Calculated properties

- orthorhombic MgCu2O3 (Pmmn): r²SCAN net moment 0.00 μB per atom
- orthorhombic AgK2As (Cmcm): HSE calculated least direct gap 1.88 eV, density 3.55 g/cm³, energy above competing phases -37 meV/atom
- tetragonal Pd2LaSb2 (P4/nmm), (102) face: r²SCAN work function 3.97 eV
- monoclinic Be2CdSe3 (Cc): r2SCAN+rVV10 net moment 0.00 μB per atom